Q: What does PBEsol (partly with r²SCAN force constants) + Boltzmann transport (3- and 4-phonon scattering) give for cubic GaAs (remark: only informally compared with measurements)?
A: The κph at room temperature for monoisotopic material is 36.7 W/mK.

Task: estimate the r2SCAN meta-GGA result for Ta substituting for Al at the Σ3 (111)[1-10] symmetric tilt grain boundary in CsCl-type RhAl (substituting on the most open Al site, one solute atom per 0.61 nm²) (remark: not checked against measurements).
Answer: segregation energy E_seg (zero: solute substituting in bulk RhAl, negative: bound) -0.08 eV

Task: estimate the B2GP-PLYP-D3(BJ)//ωB97X-D3(BJ) result for dissociative ionization of gaseous TiF3(OH) to TiF3⁺ + OH + 2e⁻ by electron impact (remark: not checked against measurements).
Answer: thermochemical reaction threshold ΔE(0 K) 13.95 eV

Q: What does HSE06 on r²SCAN+rVV10 geometries give for ZrO2 with the monoclinic P21/c structure, Cr acceptors on 6.25% of the cation sublattice, O-site vacancies (1.56%) providing charge compensation (cell and ions relaxed to zero stress, single Zr30Cr2O63 SQS cell) (remark: not checked against measurements)?
A: The energy above the polar orthorhombic phase (Pca2_1) is -63.9 meV per formula unit.

Task: estimate the scalar-relativistic r²SCAN result for a neutral Xe atom interacting with a neutral Ta atom in vacuum (lowest state found, positive when the dipole vector (− to +) points toward Ta).
Answer: μ(R = 2.6 Å) -1.72 D, μ(R = 2.8 Å) -1.73 D, μ(R = 3 Å) -2.48 D, μ(R = 3.25 Å) -1.95 D and μ(R = 3.5 Å) -1.42 D

Q: What does r²SCAN+rVV10//rev-vdW-DF2 give for the reaction CH3CH(CH3)CHC(CH3)CH3* → CH3C(CH3)CHC(CH3)CH3* + H* on Ru(0001) (remark: the same calculation in rev-vdW-DF2 missed its lab check)?
A: The intrinsic activation energy of the surface step, from the adsorbed reactant is 0.20 eV and the TS energy vs. gas-phase reactant is -1.55 eV.

Q: What does GGA-PBEsol give for NaCl-type ScSb (geometry optimized at the r²SCAN level) (remark: without dispersion, so weakly bound layers or chains may lie too far apart)?
A: The Sharvin conductance per unit area through the (001) plane is 0.182 ×10¹⁵ S/m², the Sharvin conductance per unit area through the (110) plane is 0.187 ×10¹⁵ S/m² and the Sharvin conductance per unit area through the (111) plane is 0.191 ×10¹⁵ S/m².

Task: estimate the HISS result for a Si vacancy near the interface of pseudomorphic Si0.75Ge0.25 on Si(001) (0.7 Å into the Si0.75Ge0.25 from interface 1, at a site bonded to 1 Ge + 3 Si, Fermi level at the VBM of Si0.75Ge0.25, against Si) (remark: one site in one model; not checked against measurements).
Answer: formation energy of the defect with charge q = +2 4.44 eV, formation energy of the defect with charge q = +1 4.30 eV, formation energy of the defect with charge q = 0 4.43 eV, formation energy of the defect with charge q = -1 5.05 eV and formation energy of the defect with charge q = -2 6.06 eV

Task: estimate the r²SCAN+rVV10 result for polar o-ZrO2 with 3.12% of the cations replaced by Mg and 1.56% of the O sites left vacant as compensation (film orientation (111), biaxial strain +1%, one Zr31MgO63 SQS, switching path: uniform, polar ↔ spacer layer swap) (remark: this method missed its lab check; real films switch at far lower fields).
Answer: intrinsic coercive field from the maximum slope of the switching path, forward 8.3 MV/cm and Ec,int from the path's maximum slope, backward direction 6.9 MV/cm

Q: What does GGA-PBEsol give for one adsorbed Ta atom on the bare (100) surface of MgO (not reacted with the substrate) (remark: the same calculation in r2SCAN+rVV10 missed its lab check)?
A: The binding energy relative to the free atom (positive = bound) is 2.21 eV.

Task: estimate the r²SCAN with semicore states result for a Zn atom (bonded to 5 O at 1.92 to 2.33 Å) in amorphous 1:1:2 indium-gallium-zinc oxide (no defects, quench #3) (remark: such values missed their lab check; a learned potential made the glass).
Answer: C_Q(⁶⁷Zn) -37.3 MHz

Q: What does r²SCAN-D4//ωB97X-D3(BJ) give for the gas-phase dissociation BH3(PMe3) → BH3 + PMe3 (remark: not checked against measurements)?
A: The dissociation energy at 0 K is 1.85 eV.

Q: What does r2SCAN meta-GGA give for cubic zinc-blende GaN with 25% of the cations substituted by La (cell and ions relaxed to zero stress, single Ga36La12N48 SQS cell) (remark: not checked against measurements; sensitive to the k-mesh or electronic state)?
A: The relative energy (wurtzite phase = 0) is 72.9 meV per formula unit.

Task: estimate the r²SCAN+rVV10 result for the reaction C4H9S* → C4H8 + SH* at a full inhibitor layer of butanethiol (bound by BuSH + OH* → C4H9S* + H2O; 4.1 per nm²) on a-MoO3 with 4.1 OH/nm² (Mo native oxide model) (1.46 nm² supercell) (remark: may be too low, as electrons probably enter the slab's coarsely sampled conduction band; one patch of a glass that a learned potential made).
Answer: final-state (FS) bond length of the new H–S bond 1.35 angstrom

Task: estimate the PBE0-D3(BJ)//ωB97X-D3(BJ) result for the gas-phase dissociative ionization e⁻ + MoO2(OMe)2 → MoO2(OMe)⁺ + OCH3 + 2 e⁻ (remark: not checked against measurements).
Answer: thermochemical reaction threshold ΔE(0 K) 12.62 eV

Q: What does r2SCAN meta-GGA give for TaN in P-6m2 (WC-type structure, under a constant hydrostatic tension of 2 GPa, in tension along [0001], other stresses relaxed, stress and strain counted from the hydrostatic state) (remark: past the first instability in r2SCAN)?
A: The relative change in volume ΔV/V0 under 32.5% tensile strain is 28.1 %, the relative change in volume ΔV/V0 under 35% tensile strain is 30.6 % and the relative change in volume ΔV/V0 under 37.5% tensile strain is 32.6 %.